Calculated properties

We ran LDA on a Cd₂SnO₄(0 1 0) slab (space group Pbam) (14.9 Å thick layer) and found that its EA is 5.71 eV.
Measurements on HfO2 (phase not stated) find an electron affinity of 2.5 eV. We ran r²SCAN on a tetragonal HfO₂(1 0 0) slab (7.1 Å thick layer) and found that its EA is 1.81 eV.
In the lab, ZnSe (F-43m) shows an electron affinity of 3.9 eV. We ran HSE06@PBE on a 4H-ZnSe(101̄0) slab (space group P6₃mc) (6.9 Å thick layer) and found that its EA is 3.72 eV.
We ran HSE06@PBE on a GaAlN₂(1 0 0) slab (space group Pmn2₁) (6.3 Å thick layer) and found that its EA is 3.16 eV.